At the PBEsol on HSE06 geometries level, Cr_Ti in anatase TiO2 [I41/amd, No. 141] (charge +2, spin 1, about Cs symmetry, nucleus: Cr with 6 O at 1.62 to 2.06 Å, part of the defect and with the most spin) (remark: transition-metal guests' couplings missed their lab check; a lower, rearranged state exists; the ground state is unsure; not a gapped ground state in this method; the orbital term is left out, and may be large) shows a ⁵³Cr isotropic HFCC a_iso of 15.4 MHz and a chromium-53 anisotropic hyperfine coupling T (A∥ = a_iso + 2T) of 13.1 MHz.